DFT results

1. Cd2ZnSeTe2 in I-4m2: PET-OMat-S (machine-learned potential) (remark: without LO-TO splitting) highest Γ-point phonon frequency 178 1/cm